Calculated properties

| compound | symmetry | case | functional | result |
|---|---|---|---|---|
| Nb2Ni3Co | R-3m | - | WC | density of states within about 0.2 eV of the Fermi level 1.544 states/eV per atom |
| TeSe2 | C2 | -2.25% biaxial strain in the (010) plane, other dimensions held | HSE06+D3(BJ) | theoretical band gap 1.06 eV |